## amorphous SiO2 of low density, one He atom
rev-vdW-DF2 on r²SCAN+rVV10 geometries results
remark: not checked against measurements; the glass is a bond-switching model
incorporation energy at the lowest-energy site (relative to the isolated gas species, negative if bound, median of 5 supercells): -0.05 eV

## organosilicate glass (SiCOH) with two methyl groups to three Si (modelled as Si27C18O45H54), one CH4 molecule
PBE0-D3(BJ) on r²SCAN+rVV10 geometries results
remark: not checked against measurements; the glass is a bond-switching model
incorporation energy at the lowest-energy site (relative to the isolated gas species, negative if bound, median of 5 supercells): -0.25 eV

## amorphous SiOCN with 11% H (modelled as Si40O40N18C10H14), one triplet O2 molecule
r²SCAN on r²SCAN+rVV10 geometries results
remark: not checked against measurements; the glass is a bond-switching model; the search can miss sites where the gas takes an electron or reacts
incorporation energy at the lowest-energy site (relative to the isolated gas species, negative if bound, median of 5 supercells): -0.11 eV

## organosilicate glass (SiCOH) with 25% of its bridges as Si-CH2-Si (Si32C16O48H32 model), one HF molecule
PBE0-D3(BJ) on r²SCAN+rVV10 geometries results
remark: not checked against measurements; the glass is a bond-switching model
incorporation energy at the lowest-energy site (relative to the isolated gas species, negative if bound, median of 5 supercells): -0.52 eV